Calculated properties

bare Cu(111) versus amorphous HfO2 with 6.7 OH per nm², initial uptake of HfI4 after the inhibitor acetylacetone (enol) (100 Pa; a layer with a one-molecule gap in each cell wherever it stays), precursor at 10 Pa / transition-state theory on r2SCAN+rVV10 (no better than guessing on published processes) (remark: this method missed its lab check on sticking probabilities; first steps on ideal surfaces, not a film's selectivity; one patch of a glass that a learned potential made; the limits are for a further step that takes 1 s or no time; this approach missed its lab check on selectivity; uptake on Cu(111) may be too high; uptake on HfO2 is rough) / lower limit of log10 of the uptake-rate ratio Cu(111)/HfO<sub>2</sub> at 150 °C: 0.0 / upper limit of log10 of the uptake rate on Cu(111) over that on HfO<sub>2</sub> at 150 °C: 3.4